Calculated properties

Crystal & Space group & System & Method & Computed energy band gap [eV] & experimental value \\
\hline
zinc-blende aluminum arsenide & F$\bar{4}$3m & under uniaxial strain of -1.6% in the [001] direction & PBE+D3 & 1.34 & unstrained AlAs (F-43m): band gap 2.16 eV (approximate) \\